Simulation summary

At the r2SCAN+rVV10 level, Rb3Ni3In5 [P-6m2] shows a mean surface energy of the equilibrium shape of 0.22 J/m², a share of the equilibrium shape on its main form of face of 68 %, a flatness of the equilibrium shape of 5.03, an elongation of the equilibrium shape of 1 and a formation energy of a 5 nm particle of -0.080 eV per atom.
According to HSE06 hybrid DFT, ZnGa7Al7PbAs16 [C2] has a formation energy of -0.5 eV per atom.
According to r2SCAN meta-GGA, Fe2Cr [P-3m1] has a largest atomic moment of 2.55 μB, a magnetisation of 1.38 T, a size of the spin polarisation at Fermi level of 40 % and a lead of parallel spins over the best other order of 87 meV per magnetic atom.
At the HSE06 hybrid DFT level, NaMg6GaS8 [Fm-3m] shows a calculated band gap with spin-orbit coupling of 2.62 eV.